According to rev-vdW-DF2//r2SCAN+rVV10, the reaction N-H* + RuCp2 → N-Ru(C5H5)* + CpH (RuCp2 = bis(cyclopentadienyl)ruthenium) at a full inhibitor layer of acetic acid (bound by AcOH + NH2* → C2H3O2* + NH3; 4.3 per nm²) on amorphous Si3N4 film surface with NH2 and NH site densities of 4.3 and 4.3 nm⁻², respectively (1.16 nm² supercell) (remark: not checked against measurements; its edge-sharing tetrahedra may be unusually reactive; one patch of a glass that a learned potential made; the slab has a lower form) has a transition-state energy referenced to the reactants at infinite separation of 2.74 eV, an activation barrier relative to the adsorbed state of 3.41 eV, a change in transition-state energy on inhibition, inhibited minus uninhibited, most favourable site on each surface of 1.01 eV, a reaction energy from the separated reactants to the adsorbed products of 1.68 eV and a reaction energy from the separated reactants to the separated products of 2.86 eV. According to r2SCAN+rVV10//rev-vdW-DF2, the decomposition HCO* → CO* + H* over MnP-structured RhSi (011), Si termination, axes b < a < c (remark: not checked against measurements) has an energy change of the surface reaction, each species adsorbed on its own of -0.19 eV. At the DD-PBE0 + transition-state theory with r2SCAN prefactors level, hydrogen interstitial (H_i) in amorphous Ga-Zn oxide with Ga:Zn = 1:1 (162-atom model no. 3) (remark: a learned potential made the glass; the activation energy is too high, to judge by measurements; the highest saddle's energy is only estimated) shows a lg(D / cm² s⁻¹) at 100 °C, Fermi level at EC, with trapping at charge -1 of -33.1, a lg(D / cm² s⁻¹) at 200 °C, Fermi level at EC, with trapping at charge -1 of -26.2, a lg(D / cm² s⁻¹) at 300 °C, Fermi level at EC, with trapping at charge -1 of -21.7 and a lg(D / cm² s⁻¹) at 400 °C, Fermi level at EC, with trapping at charge -1 of -18.5. At the r2SCAN on HSE06 geometries level, N on C's site next to a vacancy of Si in 3C-SiC (F-43m) (3C polytype, charge 0, spin 3/2, about C3v symmetry, nucleus: N with 3 Si at 1.78 Å, part of the defect, 3.45 Å from the atom with the most spin) (remark: a state with opposed spins is lower; not HSE06's ground state; in a test radical the isotropic part was over 25% off the all-electron value) shows a ¹⁴N isotropic hyperfine coupling constant of 4.14 MHz and a dipolar hyperfine coupling T of ¹⁴N (A∥ = A_iso + 2T) of 1.19 MHz. At the HSE06 on r2SCAN+rVV10 geometries level, rock salt-type GaN:In (4.17% of cations) (0 GPa, Ga46In2N48 quasirandom supercell, single configuration) (remark: the same calculation in r2SCAN+rVV10 missed its lab check) shows an E − Ewz of 943.1 meV per formula unit. According to unimolecular rate theory on PBE0-D3(BJ), gaseous Zn(C2H5)Br (at 10 Pa with 100 Pa N2 as the bath gas) (remark: the same calculation in ωB97M-V missed its lab check on main-group rates) has a log10(k_tot/s⁻¹) for one-step unimolecular decomposition at 100 °C of -17.1, a log10(k_tot/s⁻¹) for one-step unimolecular decomposition at 200 °C of -10.7, a log10(k_tot/s⁻¹) for one-step unimolecular decomposition at 300 °C of -6.4, a log10(k_tot/s⁻¹) for one-step unimolecular decomposition at 400 °C of -3.3 and a temperature needed for one-step unimolecular decomposition at a total rate of 0.01 s⁻¹ of 455 °C. According to B2GP-PLYP-D3(BJ)//ωB97X-D3(BJ), the gas-phase dissociative electron attachment e⁻ + PO2I → POI + O⁻ (remark: not checked against measurements) has a thermochemical threshold at 0 K of 3.59 eV. At the r2SCAN+rVV10 level, a Ti atom (in Cl3Ti; bonded to 3 Cl, and to 2 O of the surface) of reacted TiCl4 (split into Cl3Ti (on Hf and O) and Cl (on Hf)) on bare monoclinic HfO2(001) (coverage 0.95 per nm²) (remark: the surface is metastable, as it has a lower form; other products may be lower) shows a shortest Ti–Cl bond length of 2.19 angstrom, a longest Ti–Cl bond of 2.75 angstrom, a shortest Ti–O bond length to the surface of 1.76 angstrom, a d_max(Ti–O_surf) of 1.82 angstrom and a height relative to the topmost heavy atom of the surface before adsorption of 1.1 angstrom. At the PBEsol ΔSCF on r2SCAN+rVV10 geometries level, a surface Zn atom (bonded to 4 O, and to N of the adsorbate; 0.7 Å below the adsorbate-free surface's top heavy atom) beside the adsorbed product of the step O-H* + Sn(NMe2)4 → O-Sn(NMe2)3* + HNMe2 on hydroxylated wz-ZnO(0001) (5.6 μ-OH nm⁻²) (surface coverage 0.92 nm⁻²) (remark: its lab check passed, but had no case like this; the slab has an unscreened polarization field; the slab's own field lowers the top's lines by roughly 0.2 eV against the substrate's; the product may have lower forms) shows a Zn 2p3/2 chemical shift referenced to the substrate's own Zn 2p3/2 line of -0.03 eV. According to rev-vdW-DF2//r2SCAN+rVV10, the ligand transfer F* + SiHCl(CH3)2 → Cl* + SiHF(CH3)2, which hands Cl to a top Zr atom (originally bonded to 5 F and 3 O) on F-terminated m-ZrO2(-111) (18.0 F nm⁻²) (1.33 nm² surface cell) (remark: not checked against measurements; the ligand ends on another atom; the starting site has a lower form; the surface is metastable, as it has a lower form) has a reaction energy from the separated reactants to the separated products of 0.04 eV. At the rev-vdW-DF2 level, RuO(CH2CHCHCH2)(ads) on Ru(10-15) (remark: a bond is so stretched that an adsorbate may be little more than its pieces) shows a shortest bond from adsorbate Ru to surface Ru of 2.46 angstrom, a nearest-neighbour C_ads–Ru_surf distance of 2.11 angstrom, a nearest-neighbour O_ads–Ru_surf distance of 2.02 angstrom, a longest intra-adsorbate C-C bond length of 1.45 angstrom and a Ru-O bond length of the adsorbed species of 1.86 angstrom. At the transition-state theory on rev-vdW-DF2//r2SCAN+rVV10 level, the reaction [C6H4N3]H* + HfCl4 → [C6H4N3]HfCl3* + HCl at a full inhibitor layer of benzotriazole (bound by benzotriazole → C6H5N3*; 2.0 per nm²) on bare W(110) slab (in-plane cell area 1.48 nm², pressure of the gas 10 Pa) (remark: not checked against measurements; an unconfirmed saddle; with estimated vibrations) shows a log10 of the net rate per site in s⁻¹ at 150 °C, for this reaction in the absence of competing ones of -4.8, a log10 of the net rate per site in s⁻¹ at 250 °C, for this reaction in the absence of competing ones of -4.1 and a log10 of the net rate per site in s⁻¹ at 350 °C, for this reaction in the absence of competing ones of -3.7.